AlTaO4 (C2/m), (001) surface, 12.4 Å film
functional: DFT-PBE
mean distance to the nearest neighbour: 1.876 Å
distance between the film's outermost nuclei: 10.83 Å
shortest distance between two atoms: 1.806 Å

rhombohedral LiFe6Ge4 (R-3m, No. 166), (10-11) surface, t_film = 8.4 Å
functional: DFT-PBEsol
remark: not the ground state
mean distance to the nearest neighbour: 2.394 Å
distance between the film's outermost nuclei: 8.348 Å
shortest distance between two atoms: 2.282 Å

Ta4Te5S3, sheet
functional: DFT-PBEsol
mean distance to the nearest neighbour: 2.575 Å
height between the outermost atoms: 3.993 Å
lattice constant a: 6.948 Å
lattice constant b: 12.16 Å
mean distance from S to its 3 nearest neighbours: 2.428 Å
mean distance from Te to its 3 nearest neighbours: 2.809 Å

tetragonal LiTiO2 (I41/amd, No. 141), (100) surface, t_film = 8.1 Å
functional: DFT-PBE
mean distance to the nearest neighbour: 1.989 Å
distance between the film's outermost nuclei: 6.373 Å
shortest distance between two atoms: 1.893 Å

C54 TiSi2 (Fddd), (100) surface, 3.6 Å film
functional: DFT-PBE
mean distance to the nearest neighbour: 2.460 Å
distance between the film's outermost nuclei: 2.202 Å
shortest distance between two atoms: 2.444 Å

monoclinic Zr2Ti2NbN5 (C2/m, No. 12), (100) surface, t_film = 9.1 Å
functional: DFT-PBE
mean distance to the nearest neighbour: 2.078 Å
distance between the film's outermost nuclei: 7.781 Å
shortest distance between two atoms: 1.996 Å

rocksalt LaAs (Fm-3m, No. 225), (001) surface, t_film = 9.3 Å
functional: DFT-PBE
mean distance to the nearest neighbour: 3.040 Å
distance between the film's outermost nuclei: 6.151 Å
shortest distance between two atoms: 3.006 Å

trigonal ordered InAs0.5Sb0.5 (P3m1, No. 156), (11-20) surface, t_film = 4.4 Å
functional: DFT-PBEsol
mean distance to the nearest neighbour: 2.639 Å
distance between the film's outermost nuclei: 3.092 Å
shortest distance between two atoms: 2.589 Å

wurtzite CdTe (P63mc), (10-10) surface, 15.9 Å film
functional: DFT-PBEsol
mean distance to the nearest neighbour: 2.779 Å
distance between the film's outermost nuclei: 13.78 Å
shortest distance between two atoms: 2.702 Å

fluorite-type CoSi2 (Fm-3m), (110) surface, 7.6 Å film
functional: DFT-PBE
mean distance to the nearest neighbour: 2.311 Å
distance between the film's outermost nuclei: 5.758 Å
shortest distance between two atoms: 2.308 Å

trigonal ordered PbS0.5Te0.5 (P3m1, No. 156), (11-20) surface, t_film = 6.5 Å
functional: DFT-PBEsol
mean distance to the nearest neighbour: 2.766 Å
distance between the film's outermost nuclei: 4.577 Å
shortest distance between two atoms: 2.536 Å

Ge2TeSe (R3m), (11-20) surface, 6.1 Å film
functional: DFT-PBEsol
mean distance to the nearest neighbour: 2.565 Å
distance between the film's outermost nuclei: 4.084 Å
shortest distance between two atoms: 2.348 Å

hexagonal TaMoC2 (P-6m2, No. 187), (11-20) surface, t_film = 5.9 Å
functional: DFT (r2SCAN)
mean distance to the nearest neighbour: 2.081 Å
distance between the film's outermost nuclei: 4.351 Å
shortest distance between two atoms: 1.996 Å

t-HfO2, (100) surface, t_film = 7.2 Å
functional: DFT-PBE
mean distance to the nearest neighbour: 2.021 Å
distance between the film's outermost nuclei: 5.674 Å
shortest distance between two atoms: 2.007 Å

rhombohedral CrF3 (R-3c, No. 167), (10-10) surface, t_film = 4.3 Å
functional: DFT-PBEsol
mean distance to the nearest neighbour: 1.853 Å
distance between the film's outermost nuclei: 3.970 Å
shortest distance between two atoms: 1.741 Å

monoclinic In3GaTeSe3 (Cm, No. 8), two-dimensional crystal, layer number N = 1
functional: PBE+D3(BJ)
mean distance to the nearest neighbour: 2.614 Å
height between the outermost atoms: 5.412 Å
lattice constant a: 4.046 Å
lattice constant b: 6.990 Å